formula & space group & case & method & remark & work function [eV] \\
\hline
Pt6AuCu5 & Immm & (010) surface, 10.9 Å film & DFT-PBEsol & - & 5.43 \\
tetragonal YAg2GaAl(100) & P4/nmm & t_film = 6.2 Å & DFT-PBEsol & - & 4.01 \\
monoclinic PtNb2S6 & C2/m & atomically thin sheet, number of layers: 1 & r2SCAN+D3(BJ) & doubtful & 5.70 \\
rhombohedral LaPdAg2In4(10-10) & R-3m & t_film = 5.4 Å & DFT (r2SCAN) & - & 3.84 \\